## MnFeSc2O6 (P31m), (10-10) surface
DFT (r2SCAN) results
surface energy γ: 1.18 J/m^2

## GaAl<sub>2</sub>V<sub>3</sub>O<sub>12</sub> (No. 2), (01-1) facet
DFT (r2SCAN) results
surface energy γ: 0.56 J/m^2

## ordered Rb<sub>3</sub>AsTe<sub>0.5</sub>Se<sub>1.5</sub>S<sub>2</sub> (No. 11), (11-1) facet
DFT (r2SCAN) results
surface energy γ: 0.20 J/m^2

## Mg<sub>3</sub>Mn<sub>2</sub>Ge<sub>2</sub>Te<sub>7</sub> (No. 156), (01-13) facet
DFT (r2SCAN) results
remark: may be polar
surface energy γ: 0.43 J/m^2

## Nb<sub>6</sub>WBi (No. 210), (100) facet
DFT (r2SCAN) results
surface energy γ: 2.22 J/m^2

## Zr3Mn3GaSn4 (P63/mmc), (20-21) surface
DFT (r2SCAN) results
surface energy γ: 1.43 J/m^2

## MnPdZn (No. 123), (001) facet
DFT (r2SCAN) results
surface energy γ: 1.59 J/m^2

## Ba<sub>5</sub>Ti<sub>2</sub>Re<sub>2</sub>O<sub>13</sub> (No. 63), (010) facet
DFT (r2SCAN) results
surface energy γ: 0.44 J/m^2

## Mn<sub>4</sub>Pd (No. 87), (231) facet
DFT (r2SCAN) results
surface energy γ: 1.80 J/m^2

## Zr<sub>4</sub>V<sub>3</sub>CrAs<sub>4</sub> (No. 47), (110) facet
DFT (r2SCAN) results
surface energy γ: 1.56 J/m^2

## SrTa<sub>2</sub>H<sub>6</sub> (No. 9), (11-1) facet
DFT (r2SCAN) results
surface energy γ: 1.09 J/m^2

## TlPb<sub>2</sub>BiSe<sub>4</sub> (No. 123), (001) facet
r2SCAN+rVV10 results
surface energy γ: 0.37 J/m^2

## V<sub>5</sub>Pd<sub>2</sub>Au<sub>4</sub> (No. 139), (105) facet
DFT (r2SCAN) results
surface energy γ: 1.67 J/m^2

## ZrMnNi (Amm2), (213) surface
DFT (r2SCAN) results
surface energy γ: 2.04 J/m^2

## SmGdCrNiSi<sub>4</sub> (No. 59), (010) facet
DFT (r2SCAN) results
surface energy γ: 1.48 J/m^2

## LiVTe<sub>2</sub> (No. 12), (110) facet
DFT (r2SCAN) results
surface energy γ: 0.44 J/m^2

## Hf2Ni9Ge (P4/mmm), (001) surface, no spin
DFT (PBEsol) results
surface energy γ: 2.43 J/m^2

## Mn<sub>2</sub>Be (No. 140), (110) facet
DFT (r2SCAN) results
surface energy γ: 2.34 J/m^2

## Ag<sub>4</sub>TeO<sub>5</sub> (No. 119), (001) facet
DFT (r2SCAN) results
surface energy γ: 0.62 J/m^2

## lautite (CuAsS), (011) facet
DFT (r2SCAN) results
surface energy γ: 0.45 J/m^2

## Ti<sub>4</sub>O<sub>4</sub>N (No. 87), (130) facet
DFT (r2SCAN) results
surface energy γ: 1.41 J/m^2

## AgCuAl<sub>2</sub>S<sub>4</sub> (No. 7), (10-1) facet
DFT (r2SCAN) results
surface energy γ: 0.57 J/m^2

## ZrNb<sub>3</sub>Fe<sub>8</sub> (No. 156), (10-10) facet
DFT (PBEsol) results
surface energy γ: 2.99 J/m^2

## Zr<sub>6</sub>O<sub>2</sub>N (No. 58), (113) facet
DFT (r2SCAN) results
surface energy γ: 1.84 J/m^2